DFT results

GaInZnSe₂Te₂ (No. 5) | HSE03 (remark: doubtful) | electron effective mass 0.22 m_e
MgYNi2 (P63/mmc) | MACE-MPA-0 (machine-learned potential) (remark: without LO-TO splitting) | highest zone-center phonon 281 cm-1
zinc-blende beryllium selenide, -3% equibiaxial strain in (111) | PET-OMat-S+D3(BJ) (machine-learned potential) | volume 15.9 Å³/atom
Ge (germanium) (No. 191) | HSE03 | density of states within about 0.2 eV of the Fermi level 0.379 states/eV per atom | mean Fermi velocity 16.16 10⁵ m/s